Simulation summary

## hydroxylated α-cristobalite SiO2(101) (4.9 OH/nm², single silanols), etch step (*O)3Si(NH2) + HF(g) + H2O(g) → (*O)2SiF(NH2) + *OH + H2O(g) (HF breaking the Si-O back bond, with H2O as the proton's relay), 1.63 nm² supercell
HSE06-D3(BJ)//r²SCAN+rVV10 with a ωB97M-V cluster correction results
remark: not checked against measurements; a better way to the gas may need less
desorption energy of the gas-phase product: 0.51 eV

## rutile TiO2, (110) film at -3% biaxial strain, space group C2/m
DFT-LDA results
remark: not checked against measurements; functionals give different space groups
strain energy referenced to the fully relaxed, stress-free cell: 113.5 meV per formula unit
mean of the two in-plane principal stresses (tension taken as positive): -19.9 GPa

## Ta vacancy in a stack of amorphous Al2O3 between TaN(001) electrodes with 4.8 more O per nm², outermost electrode layer at interface 1, site coordinated by 5 N + 1 O, 8.0×10¹³ cm⁻²
LAK results
remark: one site in one model; only its sign was checked against measurements
change in n-type Schottky barrier height, ΔSBH_n (positive with rising EWF): 0.23 eV

## the gas-phase reaction HfMeCl3 → HfMeCl2 + Cl
CCSD(T)//PBE0-D3(BJ) results
remark: not checked against measurements
bond dissociation enthalpy (BDE) at 298 K: 521.6 kJ mol⁻¹

## AlCl3 adsorbed on Ru(0001)-(2×2)-O with 0.25 ML O in hcp hollows, coverage 0.99 × 10¹⁴ cm⁻², molecular state
rev-vdW-DF2 results
d_min(Al_ads-O_surf): 1.81 Å

## decomposition of adsorbed Al(N(CH3)2)2(Me-amd) to adsorbed Al(N(CH3)2)(Me-amd) and N(CH3)2 on the (110) surface of RhAl terminated by aluminum and rhodium, Me-amd: N,N'-dimethylacetamidinate
rev-vdW-DF2 results
remark: this method puts whole depositions too far uphill
energy change of the surface reaction, each species adsorbed on its own: -0.26 eV

## Si(111) with one H on each top Si atom, etch step (*Si)2Si(OH)2 + H2O(g) + H2O(g) → (*Si)Si(OH)3 + *SiH + H2O(g) (H2O breaking the Si-Si back bond, with a second H2O as the proton's relay; once the site has reacted with 1 H2O), surface unit cell of 1.15 nm²
rev-vdW-DF2//r²SCAN+rVV10 results
remark: r2SCAN+rVV10 missed its lab check on barriers; a higher saddle may lie on the way; other bonds change too
ETS − E_intermediate: 1.67 eV
transition-state energy vs. reactants at infinite separation: 0.53 eV
reverse barrier from an intermediate: 1.46 eV

## anatase cell of 8 TiO2 units with 1 Sr and 2 Ta occupying Ti positions, relaxed to zero stress, lowest-energy configuration sampled, SG P1, axes as in ideal anatase, a ≤ b
DFT-LDA results
remark: the same calculation in PBEsol on the r2SCAN+rVV10 structure missed its lab check
electronic contribution to the permittivity along a: 5.84
high-frequency dielectric constant along b: 5.75
optical dielectric constant along the c axis: 5.34

## surface reaction CH3CN* + O* ⟶ CH2CN* + OH* on the Co(0001) slab
harmonic transition-state theory on r²SCAN+rVV10//rev-vdW-DF2 results
remark: the same calculation in rev-vdW-DF2 missed its lab check on barriers
log10 k_fwd (s⁻¹ per site, unit coverages) at 200 °C: 0.2
log10 k_fwd (s⁻¹ per site, unit coverages) at 300 °C: 2.4
log10 k_fwd (s⁻¹ per site, unit coverages) at 400 °C: 4.0
common logarithm of the rate constant of the back reaction in s⁻¹ per site, at 300 °C and unit coverages: 6.5

## a-InGaZnO (In:Ga:Zn = 3:1:2), O atom (bonded to 2 In and 1 Ga at 1.87 to 2.12 Å), pristine, quenched model 6
r²SCAN with semicore states results
remark: such values missed their lab check; a learned potential made the glass
¹⁷O quadrupolar coupling constant C_Q: 4.63 MHz

## anion fragmentation (ScBr2(NH2)⁻ → ScBr2 + NH2⁻, gas phase)
ωB97M-V//ωB97X-D3(BJ) results
remark: not checked against measurements
ΔE of dissociation at 0 K: 4.89 eV

## interstitial H in amorphous In-Ga-Zn-O with an In:Ga:Zn atomic ratio of 3:2:1, structure 3, 174 atoms per cell, EF = EC, μ = ½E(H2)
HSE06 (relaxed in HSE06) results
remark: a learned potential made the glass; not checked against measurements
formation energy at the most stable site in charge state +1: -1.20 eV
formation energy of the charge -1 defect at its most stable site, with only hydrides counted in the -1 state: 0.98 eV

## the gas-phase dissociative electron attachment e⁻ + InCpCl2 → InCpCl⁻ (rearranged) + Cl
B2GP-PLYP-D3(BJ)//ωB97X-D3(BJ) results
remark: not checked against measurements
minimum energy thermochemically required for the reaction at 0 K: 0.49 eV

## tetragonal (P42/nmc) ZrO2 with Ti on 6.25% of the cation sites, clamped to the polar phase's (111) plane at +2% biaxial strain, in its own lowest orientation, one quasi-random Zr30Ti2O64 cell
r²SCAN+rVV10 results
remark: this method missed its lab check
energy difference from the polar Pca2_1 film, E − E_film(Pca2_1): 4.8 meV per formula unit

## fcc Cu(111) with one adsorbed O atom per cell, 89 Å² surface cell
PBEsol + Boltzmann transport results
remark: the same calculation in r2SCAN missed its lab check
complement of the specularity parameter, 1 - p (0 for specular scattering): 0.447
excess resistivity × film thickness per surface, thick-film limit: 5.17 μΩ cm nm
diffuse-scattering cross-section of a single defect: 21.8 Å²
Δ(ρd) at 1 defect/nm², relative to the clean surface: 2.52 μΩ cm nm

## SiC (P63mc), Si-site Mo at the Si-core 90° partial (Shockley type, basal plane), 4H polytype, Burgers vector 1/3⟨1-100⟩, line along ⟨11-20⟩, glide plane (0001), core structure: glide set, with the double-period reconstruction, one defect per 12.3 Å of line
HSE06 on r²SCAN geometries results
remark: the same calculation in r2SCAN missed its lab check in Si
binding energy to the dislocation (positive = attractive) at a Fermi level 0.6 eV above the VBM: 1.20 eV
binding energy to the dislocation (positive = attractive) at a Fermi level 2.91 eV above the VBM: 1.37 eV